First-principles data

clean TiN (100) facet, reaction MoOCl4 → MoOCl3* + Cl* at a full inhibitor layer of ethanol (bound by EtOH → C2H5O* + ½ H2; 6.7 per nm²), 10 Pa gas pressure, 1.78 nm² cell by transition-state theory on optB88-vdW//r2SCAN+rVV10 (remark: not checked against measurements; each molecule is taken to wait as the bound ion; the adsorbed precursor is ionized, so this holds only at about one per cell; with estimated vibrations) → Arrhenius activation energy of the reaction from the adsorbed state (400 °C) 0.85 eV, log10 of the rate constant of the reaction from the adsorbed state in s⁻¹ (400 °C) 4.5, log10 of the forward rate per site in s⁻¹, ignoring the reverse reaction (400 °C) 3.4